At the r²SCAN shifted to the HSE06 gap+SOC level, the lithium neptunium nitride Li5NpN4 (space group Immm) shows a calculated energy difference ΔE (absorption onset minus band gap) of 0.10 eV, a direct optical absorption onset E_onset at 10 μm⁻¹ of 2.06 eV, a direct absorption coefficient at 589 nm of 13 per μm and an ideal PCE at 0.5 μm absorber thickness (direct transitions only) of 25.1 %.
At the r²SCAN level, intermetallic Sc3Zn4In2 (space group C2/m) shows an avg. Bader vol. (Sc) of 12.5 Å³, an avg. Bader vol. (Zn) of 20.2 Å³ and an avg. Bader vol. (In) of 27.1 Å³.
At the r²SCAN level, intermetallic ScTiIn2 (space group P4/mmm) shows a ratio of absorption cross-section to particle volume for a small sphere suspended in water at wavelengths of 400 to 700 nm of 14 μm²/μm³ and a ratio of absorption cross-section to particle volume for a small sphere suspended in water at wavelengths of 700 to 1350 nm of 5.4 μm²/μm³.
According to r²SCAN, Y2Zn4GaAl3 (space group P-4m2) has an ε′(633 nm) of 4.5 and an imaginary part of the dielectric constant at a wavelength of 633 nm of 27.
According to r²SCAN shifted to the HSE06 gap, the potassium lithium strontium fluoride K2Li2SrF7 (space group C2/m) has a refractive index n at 37° from [100] (λ = 589 nm) of 1.30, a n_b(589 nm) of 1.34 and a refractive index at 589 nm at 44° to the c axis of 1.36.
According to HSE, the potassium calcium nickel chloride KCaNiCl6 (space group C2) has a calculated direct band gap of 1.60 eV.
At the r²SCAN+rVV10 level, Cs2HgTl2Te2 (space group C2/m) shows a conduction-band density-of-states effective mass of 0.82 m_0, an effective density of states at the conduction band edge at room temperature of 1.8e+19 cm⁻³, an energy separation to the next conduction band of 1.14 eV, a hole mass of 0.47 m_0, a valence band DOS mass of 1.5 m_0 and a valence band effective density of states N_v at room temperature of 4.4e+19 cm⁻³.
According to r²SCAN, Zr6PdSn2 (space group P-62m) has a density of states at the Fermi energy of 0.77 per eV per atom.
According to r²SCAN, MgTiCu4 (space group P4/mmm) has a ρλ product along the least favorable axis of 36.6 ×10⁻¹⁶ Ω m².
According to r²SCAN+rVV10, intermetallic Ca2NiRh (space group R3m) has a mean atomic volume of 26.4 Å³/atom.
At the r²SCAN level, intermetallic MgIrCu (space group Imma) shows a bare intraband plasma frequency ħω_p of 4.68 eV, a smallest eigenvalue of the unscreened plasma frequency tensor of 3.72 eV, a lowest plasmon energy of 17.12 eV, a −Re(ε)/Im(ε) at a wavelength of 633 nm of 0.22, a solar-weighted absorptance of an optically thick sample of 38 % and a daylight transmission at 10 nm thickness of 26 %.
According to r²SCAN, BaBr2·2H2O (space group C2/c) has a band gap pressure coefficient of 120 meV/GPa, a calculated volume deformation potential of the band gap a_V of -3.35 eV, a calculated dE_g^dir/d ln V of -3.35 eV and an incompressibility K of 27.9 GPa.
According to r²SCAN, intermetallic La2IrGa3 (space group Fmmm) has an interband contribution to ε_2 at 0.5 eV of 92, an interband contribution to ε_2 at 0.75 eV of 58, an interband contribution to ε_2 at 1 eV of 34, an interband contribution to ε_2 at 1.25 eV of 27, an interband contribution to ε_2 at 1.5 eV of 19 and an interband contribution to ε_2 at 2 eV of 10.
According to r²SCAN+U, LiAg2MnCl6 (space group P1) has an onset of opposite-spin states below the top of the valence band of 0.11 eV and an energy of the other spin channel's band edge above the conduction band minimum of 3.56 eV.
According to r²SCAN, Ag4SbS4 (space group Cmcm) has an interband contribution to ε_2 at 0.5 eV of 0.45, an interband contribution to ε_2 at 0.75 eV of 3.8, an interband contribution to ε_2 at 1 eV of 4.3, an interband contribution to ε_2 at 1.25 eV of 3.9, an interband contribution to ε_2 at 1.5 eV of 2.2 and an interband contribution to ε_2 at 2 eV of 2.5.
At the r²SCAN level, intermetallic Ba3Ir4Zn4 (space group I-43m) shows an ε′(633 nm) of -7.9 and an imaginary part of the dielectric constant at a wavelength of 633 nm of 19.